[RPBE+D3] C7Si (space group #111), hydrogen substituting for carbon (site 1 of 3), under +0.8% of biaxial strain in the (001) plane, 1 in 28 (remark: doubtful: it includes the strain energy of another functional's geometry): substitution energy = 0.63 eV